Calculated properties

r²SCAN gives an In atom (neighbours O at 2.00, 2.06, 2.09 and 2.13 Å; nearest metal In at 3.26 Å; 2.4 Å from the defect) at an O vacancy (charge +2; the missing O was bonded to 3 In and 1 Ga; nearest metals In at 2.4 Å, In at 2.6 Å, Ga at 2.7 Å, In at 3.0 Å and Zn at 3.6 Å) in reduced-density amorphous InGaZnO$_4$ (ρ = 4.75 g cm⁻³) (remark: not checked against measurements; a learned potential made the glass; the structure isn't a minimum in HSE06; includes a lasting rearrangement of the glass; without the cell's charged background, about 0.2 eV higher per unit of positive charge; with the core hole its sign may differ) an initial-state In 1s binding-energy shift (relative to its element's mean in the defect-free film) of 0.61 eV and an initial-state In 1s binding-energy shift (relative to the same atom without the defect) of 0.54 eV.